Within r2SCAN, RaSrEuSbO6 in C2/c is found to have an enthalpy of formation of -2.68 eV atom⁻¹.
Within r2SCAN, Mg₄AuGa₃ in P4/mmm, #123 is found to have an enthalpy of formation of -0.24 eV atom⁻¹.
Within r2SCAN, KPuTiO6 in P-31c is found to have an enthalpy of formation of -2.62 eV atom⁻¹.
Within r2SCAN, Mg₂Rh₅GeP₂ in P4/mbm, #127 is found to have an enthalpy of formation of -0.71 eV atom⁻¹.
Within r2SCAN, Pd₄AgS in C2/c, #15 is found to have an enthalpy of formation of -0.13 eV atom⁻¹.
Within r²SCAN+U, Cd₂MnPuO₆ in R-3, #148 is found to have an enthalpy of formation of -2.08 eV atom⁻¹.
Within r²SCAN+rVV10, Hg3In4Cl4 in Amm2 is found to have an enthalpy of formation of -0.69 eV atom⁻¹.
Within r²SCAN+U, TlNpBr₅ in C2/c, #15 is found to have an enthalpy of formation of -1.42 eV atom⁻¹.
Ti₆SnSb in Amm2, #38 was studied in r2SCAN, where its enthalpy of formation equals -0.38 eV atom⁻¹.
BaPd₅Si₂ in Immm, #71 was studied in r2SCAN, where its enthalpy of formation equals -0.70 eV atom⁻¹.
Within r²SCAN+rVV10, Fr₅O₆At in C2/m, #12 is found to have an enthalpy of formation of -1.21 eV atom⁻¹.
In₂I₂Br in P1, #1 was studied in r²SCAN+rVV10, where its enthalpy of formation equals -0.59 eV atom⁻¹.
Within r²SCAN+rVV10, C₁₉H₃₁ClN₂O in P1, #1 is found to have an enthalpy of formation of -0.19 eV atom⁻¹.
LaY₂Mg₃Rh₂Pt in Amm2, #38 was studied in r2SCAN, where its enthalpy of formation equals -0.76 eV atom⁻¹.
Within r2SCAN, ScNi₂Ga₂ in I4/mmm, #139 is found to have an enthalpy of formation of -0.52 eV atom⁻¹.
La2RhAl3 in P63/mmc was studied in r2SCAN, where its enthalpy of formation equals -0.69 eV atom⁻¹.
Within r²SCAN+rVV10, CsYbGeS₃ in Cmcm, #63 is found to have an enthalpy of formation of -1.40 eV atom⁻¹.
Within r2SCAN, CoZn₃ in I4/mmm, #139 is found to have an enthalpy of formation of -0.03 eV atom⁻¹.
Au₂ZrSn in P4/mmm, #123 was studied in r2SCAN, where its enthalpy of formation equals -0.41 eV atom⁻¹.
Within r2SCAN, LaYB₁₂ in P4/mmm, #123 is found to have an enthalpy of formation of -0.55 eV atom⁻¹.
Sr₅Ga₉ in Cmcm, #63 was studied in r2SCAN, where its enthalpy of formation equals -0.55 eV atom⁻¹.
BaMg₆In₄ in P-6m2, #187 was studied in r2SCAN, where its enthalpy of formation equals -0.27 eV atom⁻¹.
Within r²SCAN+U, Li₂ZnFe(PO₄)₂ in P2₁/m, #11 is found to have an enthalpy of formation of -2.38 eV atom⁻¹.
Mn2FeSn in Imm2 was studied in r2SCAN, where its enthalpy of formation equals 0.01 eV atom⁻¹.
Within r²SCAN+rVV10, In2Sn2S3 in C2/c is found to have an enthalpy of formation of -0.44 eV atom⁻¹.
Ba3Au4 in R-3 was studied in r2SCAN, where its enthalpy of formation equals -0.78 eV atom⁻¹.
WCoIr₂ in Cmcm, #63 was studied in r2SCAN, where its enthalpy of formation equals -0.25 eV atom⁻¹.
Rb₃PaGe₂O₈ in P-3m1, #164 was studied in r2SCAN, where its enthalpy of formation equals -2.40 eV atom⁻¹.
YZr₂InN in P4/mmm, #123 was studied in r2SCAN, where its enthalpy of formation equals -1.00 eV atom⁻¹.
Within r2SCAN, MoMn₄Ru in F-43m, #216 is found to have an enthalpy of formation of 0.13 eV atom⁻¹.
SrLa₃Au₂ in Pmc2₁, #26 was studied in r2SCAN, where its enthalpy of formation equals -0.59 eV atom⁻¹.
Within r2SCAN, Ca3TlN in Pm-3m is found to have an enthalpy of formation of -0.76 eV atom⁻¹.